First-principles data

- Ni3Cu3Al2 intermetallic [R-3m]: PBE (remark: without LO-TO splitting) top optical phonon 308 cm-1
- ruthenium vanadium oxide (RuVO4) [Cmmm], -0.5% (001) biaxial strain: PBEsol+U density of states within about 0.2 eV of the Fermi level 0.582 states/eV per atom, energy relative to the unstrained cell 0.860 meV/atom, mean in-plane stress, positive in tension -1.914 GPa
- strontium hafnium zinc antimonide (SrHfZn4Sb4) [P2/m]: MACE-MPA-0 (machine-learned potential) (remark: doubtful: it relaxed to a cell whose proportions differ from the given one's by over 8%) volume 24 Å³/atom
- W2Re2SSe7 [P3m1]: revPBE (remark: doubtful: it includes the strain energy of another functional's geometry) energy of formation -0.3 eV/atom
- CdMg4STe4 [Imm2]: PBE volume 32 Å³/atom
- lead copper sulfide (PbCu2S2) [I4/mmm]: PET-OMat-S (machine-learned potential) volume 18 Å³/atom
- zirconium niobium carbide (Zr3Nb2C5) [I4/mmm], at p = 20 GPa: PBE density of states within about 0.2 eV of the Fermi level 0.285 states/eV per atom
- CdGa2Pb2 intermetallic [Cmmm]: r²SCAN+D3(BJ) energy of formation 0.2 eV/atom